formula & system & method & remark & result \\
\hline
4H-SiC(0001̄) with one H on each top C atom, after adsorbing 4.1 HCl per nm² & 0.98 nm² cell & r2SCAN+rVV10 & a rebuilt layer, which a real surface needn't reach; on the hexagonally stacked one of this polytype's two terraces & mean Bader charge of added Cl bonded to 1 Si -0.78 e; average Cl–Si bond length of added Cl bonded to 1 Si 2.069 Å \\
diamond(111), with one H on each top C atom, after replacing 18.3 H per nm² by Cl & 0.88 nm² cell & r2SCAN+rVV10 & a rebuilt layer, which a real surface needn't reach & mean Bader charge of added Cl bonded to 1 C -0.22 e; average Cl–C bond length of added Cl bonded to 1 C 1.831 Å \\